DFT results

ScIn2GaO6 [R3] by DFT (PBE) -> mean atomic volume 12 Å^3/atom